compound & symmetry & system & functional & remark & result & experimental value \\
\hline
HfCa$_6$Se$_6$S$_2$ & I4/mmm & - & hybrid DFT (HSE06) & - & calculated band gap 2.86 eV & - \\
Zn$_3$Rh$_4$Mg & R$\bar{3}$m & - & PET-MAD-S 1.6 (machine-learned potential) & - & lowest optical phonon at the zone centre (negative if imaginary) 98.46 cm⁻¹ & - \\
Al$_2$Cs$_2$P$_2$O$_9$ & P$\bar{1}$ & neutral $\mathrm{Vac_{P}}$ center, 45-atom supercell, elemental reference states & DFT-PBEsol & - & formation energy 11.93 eV & - \\
Y8Ru & P-62m & neutral B interstitial, 27-atom cell & vdW-DF-cx & - & density of states within about 0.4 eV of the Fermi level 1.244 states/eV per atom & - \\
Cu$_4$Au(110) & I4/m & 8.3 Å thick & r2SCAN+SOC & doubtful & density of states within about 0.2 eV of the Fermi level 0.335 states/eV per atom & - \\
Mo$_5$Ta & P$\bar{3}$m1 & - & DFT (r2SCAN) & - & volume 16.0 Å³ per atom & - \\
RhPdSrGe$_2$ & P4/nmm & neutral $\mathrm{Ge_{Rh}}$ center, 30-atom supercell & SG4 & - & density of states within about 0.4 eV of the Fermi level 0.462 states/eV per atom & - \\
Sn$_6$AuPd$_3$(11$\bar{2}$0) & R$\bar{3}$m & 4.4 Å thick & r2SCAN+SOC & - & density of states within about 0.2 eV of the Fermi level 0.493 states/eV per atom & - \\
AgKCl$_3$ & C2/c & neutral $\mathrm{Vac_{Cl}}$ center (2-fold site), 30-atom supercell & DFT (r2SCAN) & doubtful & net spin moment of the cell 1 μB & - \\
AlZn$_7$Sr$_2$ & P$\bar{4}$m2 & - & DFT (r2SCAN) & - & lattice constant a 4.345 Å; lattice constant c 10.65 Å & - \\
CoIrHfSc(110) & F$\bar{4}$3m & 6.7 Å thick & DFT (r2SCAN) & - & calculated band gap 0.00 eV & - \\
platinum sesquisulfide & R$\bar{3}$m & neutral $\mathrm{Vac_{S}}$ center (site 3 of 3), 40-atom supercell & r2SCAN+rVV10 & doubtful: the average over energy may be far from the value at the Fermi level itself, and can even change the other way & density of states within about 0.4 eV of the Fermi level 0.193 states/eV per atom & - \\
rubidium(001) & I4/mmm & 10.7 Å thick & hybrid DFT (HSE06) & - & work function 2.13 eV & Rb (bcc, Im-3m): work function 2.16 eV (polycrystal, photoelectric) \\
NiCo(001) & C2/m & 15.1 Å thick & DFT-PBEsol & - & density of states within about 0.2 eV of the Fermi level 1.142 states/eV per atom; spin polarisation near the Fermi level -73.44 %; largest spin moment on one atom 1.741 μB & - \\
Ti2Pt2In & - & (100) film, about 7 Å thick (on the ordered crystal's own axes), with Au for the outermost Pt & DFT-PBEsol & - & work function 4.39 eV & - \\
OsHBrCl$_5$ & Cm & - & HSE06+D3 & - & volume 26.6 Å³ per atom & - \\